Simulation summary

formula & case & functional & remark & net GPC (Mo, 100 °C) [atoms/nm²] \\
\hline
Mo thermal ALD on Mo(321) (precursor: Mo(allyl)Cp(CO)2, reactant: O$_{3}$) & doses: 10 Pa for 2 s then 100 Pa for 10 s, with 5 s purges & a mean-field microkinetic model on rev-vdW-DF2 (worse than guessing on published processes) & this model missed its lab check; every site acts as a step edge in the model; the precursor already loosens a ligand as it lands; the model has no sink for the precursor's carbon, so any that stays limits growth; saturation is unsure, as dense layers rebuild the surface; no growth of Mo, with solid MoO2 favoured; that may be false, as this functional puts deposition too far uphill & 0.00 \\